Calculated properties

[r2SCAN] Sc₁₀Ge₃Si₃ [P6̄2m]: average interband ε₂ between 800 and 2500 nm = 21
[r2SCAN+rVV10] Rb₂Bi₂PaS₆ [C2/m]: 5f-projected electron count per Pa site in the occupied bands = 1.8, VBM-referenced center of mass of the occupied Pa 5f partial DOS = -1.23 eV, 3p-projected electron count per S site in the occupied bands = 4.7, VBM-referenced center of mass of the occupied S 3p partial DOS = -3.53 eV